Simulation summary

With r²SCAN+rVV10, we obtain for a Ga atom (in Cl5Ga2; bonded to 3 Cl, and to 3 O of the surface) of the adsorbed product of the step O-H* + Ga2Cl6 → O-Ga2Cl5* + HCl on hydroxylated α-Al2O3(0001) surface with 15.3 bridging OH groups per nm² (coverage 0.73 per nm²) (remark: the product may have lower forms) a smallest bonded Ga–Cl distance of 2.20 angstrom, a distance from Ga to its farthest bonded Cl neighbor of 2.46 angstrom, a d_min(Ga_ads–O_surf) of 2.02 angstrom, a longest adsorbate–surface Ga–O bond of 2.23 angstrom and a z − z(top heavy atom of the adsorbate-free surface) of 1.5 angstrom.